First-principles data

Crystal  System  Theory  Intrinsic atomic orbital charge on La [e]  Intrinsic atomic orbital charge on the L-tartrate ligand [e]  Mean intrinsic atomic orbital charge per water ligand [e]  Intrinsic atomic orbital charge on the most positive H [e]
[La(C4H5O6)(H2O)7]2+ cation in aqueous media  square antiprismatic, singlet, ligand bound by 1 carboxyl O, protonated at alcohol O ×2 and carboxyl O; ligand, in any protonation state: L-tartrate  ωB97M-V/SMD//B3LYP-D4 with no outer waters  1.77  -0.60  0.12  0.429